First-principles data

formula & symmetry & case & method & remark & result \\
\hline
Al2O3 on GaN(0001) & - & O atom (bonded to 3 Al at 1.85 to 1.89 Å; 2.8 Å from the defect's centre; 3.5 Å into the amorphous Al2O3 from the interface at the N face (000-1) of GaN) at interstitial H (charge +1; 5.3 Å into the amorphous Al2O3 from the interface at the N face (000-1) of GaN) in a stack & HSE06 & one small model of the interface; the glass has partly ordered; includes a wider rearrangement of the stack & ground-state O partial charge from intrinsic atomic orbitals -0.87 e \\
ordered Ga$_{0.25}$Al$_{0.75}$P & #215 & cadmium on the gallium site (CdGa), ordered alloy & r2SCAN & - & Q$_{Bader}$(Cd), q = +1 0.61 e; Q$_{Bader}$(Cd), q = 0 0.60 e; Q$_{Bader}$(Cd), q = -1 0.59 e \\
free-standing (001) slab of polar orthorhombic (Pca21) ZrO$_{2}$ with 2 cation layers & - & c-axis polarization, 2 H$_{2}$O added to each side of the slab, in-plane cell area 27 Å² & r²SCAN+rVV10 & not checked against measurements & E(parent bulk) − E(monoclinic P21/c bulk) 34.8 meV per cation \\
NaCl-type MgO–ZnO superlattice with (110) orientation & - & 2 and 2 cation planes in turn, stress-free, space group Pmmn, pseudocubic axes a ≤ b, single domain at 0 K and fixed strain & LDA & not checked against measurements; r2SCAN+rVV10 misses the rise in permittivity seen in real (Be,Mg)O films & smallest principal component of the static permittivity tensor 13.8; second-largest principal static dielectric constant 14.9; static dielectric constant κ along the highest-permittivity principal axis 16.6 \\
bare α-Al2O3(0001) & - & surface O atom (bonded to 4 Al; level with the adsorbate-free surface's top heavy atom) beside reacted WCl6 (split into Cl5OW (with O from the slab, on Al) and Cl (on Al)), coverage 0.73 per nm² & r²SCAN ΔSCF on r²SCAN+rVV10 geometries & its lab check passed, but had no case like this; other products may be lower & E$_{B}$(O 1s) (adsorbate-free surface E$_{vac}$ = 0, calibrated to one experimental line) 536.63 eV; XPS chemical shift of O 1s from the substrate component 1.29 eV; O 1s core-level shift excluding final-state screening, relative to the same line of the substrate 0.99 eV; final-state contribution to the O 1s core-level shift relative to the substrate peak 0.30 eV \\
orthorhombic Hf0.5Zr0.5O2 between TiN(111) electrodes & - & Zr atom (bonded to 6 O at 2.08 to 2.40 Å and 1 F at 2.15 Å; bonded to the added F; 2.8 Å into the orthorhombic Hf0.5Zr0.5O2 from the electrode's outer plane that the polarization points towards) at F on O's site (1.1 Å outside the electrode's outer plane that the polarization points towards) in a stack & PBEsol ΔSCF on r²SCAN geometries & atoms' shifts narrowly missed their lab check; one small model of the interface; includes a wider rearrangement of the stack; atoms move off their sites; the stack's own moments are left out; a final state screened by an electron from the metal, up to 1 eV under the poorly screened one; the oxide's binding energies are probably too high & Zr 3d binding energy relative to gas-phase ZrF$_{4}$ (solid referenced to the Fermi level, gas to the vacuum level) -9.17 eV \\
reaction HBr + Se(GeH$_{3}$)(GeH$_{2}$OH) → SeH(GeH$_{3}$) + GeH$_{2}$Br(OH) in aqueous solution & - & 1 M in pure H2O, no dissociation, no explicit solvent waters & LC-ωPBE-D3(BJ)/SMD//B3LYP-D4 & checked against only a few measurements & free-energy change ΔG from reactants to products at 25 °C -27.1 kJ mol⁻¹ \\
amorphous In-Zn oxide (In:Zn = 1:5) & - & Zn atom (bonded to 3 O; to 4 O without the defect; 2.58 Å from the defect) at an O vacancy with one H 3.5 Å away (charge -1; as H on metal; the missing O was bonded to 1 In and 3 Zn; the metals nearest to the vacant site are In at 1.6 Å, Zn at 1.9 Å, Zn at 2.6 Å, Zn at 2.6 Å and Zn at 3.0 Å) & HSE06 on r²SCAN geometries & such values missed their lab check; a learned potential made the glass; metals trap two of the electrons, and in HSE06 such forms are almost never as stable as charge +1; includes a lasting rearrangement of the glass & C_Q(⁶⁷Zn) 54.6 MHz \\
W_Sc at the Σ11 (113)[1$\bar{1}$0] STGB in L1₂ Al$_{3}$Sc & - & 1.81 solute atoms/nm² & r2SCAN & - & nearest-neighbor W-Al distance (shortest) 2.65 Å; nearest-neighbor W-Sc distance (shortest) 2.92 Å; Bader partial charge on the W solute -2.66 e; change in grain boundary normal expansion with respect to the clean boundary -0.10 Å \\
beta-Ga$_{2}$O$_{3}$ & #12 & molybdenum on the gallium site (MoGa), charge +1, spin 1, on the Ga site with 6 O at a mean 2.00 Å, about C1 symmetry, nucleus: Ga with 4 O at 1.82 to 1.87 Å, 3.4 Å from the atom with the most spin & HSE06 & the isotropic part lacks core polarization & ⁶⁹Ga principal hyperfine coupling constant (smallest in magnitude) 23.7 MHz; gallium-69 hyperfine parameter along the principal axis of second-strongest coupling 23.9 MHz; largest-magnitude principal value of the ⁶⁹Ga hyperfine tensor 28.6 MHz \\
adsorbate-free Ru(0001) & - & band of the skeletal bend at Ru bonded to C and 9 Ru (mixed with the skeletal bend at CH2 bonded to C and three Ru; antisymmetric Ru-C stretch of CH2 bonded to C and three Ru; one mode per cell) at the reacting site before the step Et* → CH2=CH2* + H* (earlier: Et is adsorbed alone), slab model with a cell area of 1.0 nm² & rev-vdW-DF2 & not checked against measurements & infrared intensity I$_{⊥}$ (per cell, field perpendicular to the surface plane) 0.0 km/mol \\
Ge(100)-(2×1), with one SH and one H on each dimer, and every SH on the same side of the row & - & Cl atom (in Cl3Hf; bonded to Hf; Cl-Hf 2.30 Å) of the adsorbed product of the step S-H* + HfCl4 → S-HfCl3* + HCl, coverage 0.78 per nm² & PBEsol ΔSCF on r²SCAN+rVV10 geometries & its lab check passed, but had no case like this; the product may have lower forms & E$_{B}$(Cl 2p3/2) (adsorbate-free surface E$_{vac}$ = 0, calibrated to one experimental line) 204.32 eV \\
protolytic elimination of HF from SiF$_{4}$ + CH$_{3}$CH$_{2}$OH to form SiF$_{3}$OCH$_{2}$CH$_{3}$ in the gas phase & - & - & ωB97X-D3(BJ) & - & internuclear separation of the reacting Si–F bond in the first reactant 1.57 Å; Si-F Mayer BO (reacting bond, reactant 1) 1.20; Si Hirshfeld charge (first reactant) 0.69 e; r(H-O) for the reacting bond of reactant 2 0.96 Å; Mayer bond order in reactant 2 of the H–O bond involved in the reaction 0.98 \\
MgO & Fm-3m & Ti on Mg's site next to interstitial H, charge -1, spin 1, about C3v symmetry, nucleus: O with 6 Mg at 2.00 to 2.23 Å and 1 H at 2.05 Å, 3.74 Å from the atom with the most spin & DD-PBE0 on HSE06 geometries & - & isotropic ¹⁷O hyperfine constant A$_{iso}$ 3.00 MHz; A$_{dip}$(¹⁷O) (A∥ = A$_{iso}$ + 2A_dip) 0.22 MHz; ¹⁷O quadrupolar coupling constant C$_{Q}$ 1.65 MHz; local spin population from Voronoi analysis -0.005 electrons \\
AlMo$_{3}$ & #223 & neutral molybdenum vacancy defect (VMo) & PBEsol on r²SCAN geometries & not checked against measurements & formation energy referenced to bulk Mo 3.35 eV \\
tetragonal HfO$_{2}$:Al,Mo (P42/nmc, 12.5% Al and 6.25% Mo relative to all cations) & - & zero stress, one Hf$_{26}$Al$_{4}$Mo$_{2}$O$_{64}$ special quasirandom structure (SQS) & r²SCAN+rVV10 & the tetragonal cell is distorted, and is tetragonal only on average & average QTAIM atomic charge of Al 2.59 e; average QTAIM atomic charge of Hf 2.73 e; average QTAIM atomic charge of Mo 2.85 e; average QTAIM atomic charge of O -1.36 e \\